Simulation summary

Q: What does HSE06 (relaxed in HSE06) give for the chlorine-on-oxygen substitutional defect in amorphous indium-gallium-zinc oxide (In:Ga:Zn molar ratio of 1:3:6) (where the host O had bonds of 1.83 Å to Ga and 1.94, 1.94 and 2.40 Å to Zn, Fermi level at the bottom of the conduction band, with respect to 1/2 Cl$_{2}$ and 1/2 O$_{2}$) (remark: a learned potential made the glass; not checked against measurements; one site in one model)?
A: The formation energy in charge state +1 is 2.42 eV.

Q: What does optB88-vdW//rev-vdW-DF2 give for RuH(PF$_{3}$) surface species on a RuAl(100) slab with aluminum termination (remark: the same calculation in rev-vdW-DF2 missed its lab check)?
A: The E$_{f}$ (vs. Ru(s), HF(g), PH$_{3}$(g), H$_{2}$(g)) is -2.67 eV.